Calculated properties

formula  theory  nearest V neighbor distance in the transition-state geometry of the most favorable hop [Å]  adatom height at the transition state of the easiest hop, relative to the clean surface's outermost atom [Å]  QTAIM (Bader) charge at the saddle point of the lowest-barrier hop [e]  Hirshfeld spin moment (absolute value) of the diffusing adatom at the top of the lowest hopping barrier [μB]
individual Ta atom on the (110) surface of V  DFT-PBEsol  2.33  1.76  -0.17  0.00